{"compound": "monoclinic Y4Pt3Cu", "space_group": "Pm", "method": "DFT-r2SCAN", "nearest-neighbour bond length d(Pt–Cu) [Å]": 2.71, "nearest-neighbour bond length d(Y–Pt) [Å]": 2.85, "nearest-neighbour bond length d(Y–Cu) [Å]": 2.93}
{"compound": "monoclinic Ni3Ti3Te2O16", "space_group": "Cm", "method": "r2SCAN+U", "nearest-neighbour bond length d(Ni–O) [Å]": 1.85, "nearest-neighbour bond length d(Ti–O) [Å]": 1.88, "nearest-neighbour bond length d(Te–O) [Å]": 1.90}
{"compound": "FeNi", "space_group": "P4/nmm", "method": "DFT-r2SCAN", "distance between nearest nickel atoms [Å]": 2.46, "distance between nearest iron atoms [Å]": 2.48}
{"compound": "tetragonal CaRuP", "space_group": "P4/nmm", "method": "DFT-r2SCAN", "nearest-neighbour bond length d(Ru–P) [Å]": 2.37, "nearest-neighbour bond length d(Ca–Ru) [Å]": 3.02}